formula  space group  system  theory  remark  result  experiment
Pb5S4Se  C2/m  on the lattice of Ca5S4Se  r2SCAN+rVV10  doubtful: the gap is so narrow that the bands may be crossed or inverted  calculated smallest direct gap 0.058 eV  -
Zr2Cu4Se3S3  Cm  -4.5% biaxial strain in the (001) plane, other dimensions held  vdW-DF3-opt1  -  calculated smallest direct gap 0.286 eV  -
Zn4HgTe5  I-4m2  -  DFT-LDA  -  calculated smallest direct gap 0.419 eV  -
lithium hydride  R3m  -1.5% biaxial strain in the (0001) plane  TPSSh  -  calculated smallest direct gap 4.339 eV; energy relative to the unstrained cell 3.414 meV/atom; mean in-plane stress, positive in tension -2.153 GPa  -
strontium sulfide  P63/mmc  -  HSE  -  calculated smallest direct gap 3.908 eV  SrS (NaCl structure, Fm-3m): smallest direct gap = 4.83 eV (2 K, at X)
Al2YScN4  P2/m  -  GGA-PBEsol  -  calculated smallest direct gap 0.613 eV  -
TlNaS2  R3m  -  LAK  -  calculated smallest direct gap 1.384 eV  -
Al2SrP2  P63/mmc  -  r2SCANh  -  calculated smallest direct gap 2.179 eV  -
SnCsFBr2  P21/m  at 3 GPa  r²SCAN  -  calculated smallest direct gap 3.228 eV  -
ZrHgF6  R-3  -  r2SCANh+SOC  -  calculated smallest direct gap 5.894 eV  -
Ba2SrV2O8  R-3m  -  HSE  -  calculated smallest direct gap 5.563 eV  -
BaAg2S2  I4/mmm  -  PBE0  -  calculated smallest direct gap 2.677 eV  -
Mg3BN3  P4/mmm  +3% biaxial strain in the (001) plane, other dimensions held  HSE  -  calculated smallest direct gap 1.311 eV  -
Li2TlSbO4  I-42m  -  HSE  -  calculated smallest direct gap 3.154 eV; hole mass (harmonic mean over directions) 1.299 m_e; shear modulus (Hill average) 11.84 GPa; Young's modulus (Hill average) 33.00 GPa; elastic constant C11 84.04 GPa; elastic constant C12 48.18 GPa  -
HfCs2Br5I  I4mm  +2% uniaxial strain along [110], other dimensions held  HSE  -  calculated smallest direct gap 3.830 eV  -
BeZn2CdSe4  P-42m  on the lattice of BeZn2CdS4  HSEsol  -  calculated smallest direct gap 2.937 eV  -